DFT results

When tris(methylcyclopentadienyl)yttrium adsorbed on a full inhibitor layer of butanethiol (bound by BuSH + OH* → C4H9S* + H2O; 3.3 per nm²) on a-HfO2 with a surface OH coverage of 6.7 per nm² (1.19 nm² supercell) is calculated with transition-state theory on ωB97M-V//r²SCAN+rVV10 (remark: not checked against measurements; crowded by its periodic images; one patch of a glass that a learned potential made; with estimated vibrations), the Arrhenius activation energy of molecular desorption at 250 °C is 1.00 eV, the log10(k_des/s⁻¹) for molecular desorption at 150 °C is 6.3, the log10(k_des/s⁻¹) for molecular desorption at 250 °C is 8.6 and the log10(k_des/s⁻¹) for molecular desorption at 350 °C is 10.1.
We ran transition-state theory on rev-vdW-DF2//r²SCAN+rVV10 on the reaction MoCl5 → MoCl4* + Cl* at a full inhibitor layer of phenol (bound by phenol → C6H5O* + ½ H2; 5.6 per nm²), less one molecule per cell, on clean TiN(100) surface (1.78 nm² supercell, gas pressure 10 Pa) (remark: not checked against measurements; each molecule is taken to wait as the bound ion; from a constrained structure, not a true saddle; the top may be a constrained point on the way into the layer; with estimated vibrations) and found that its lg(k_rev/s⁻¹), T = 400 °C is -11.0 and its log10 of the probability of reaction per gas-surface collision at 400 °C is -11.6.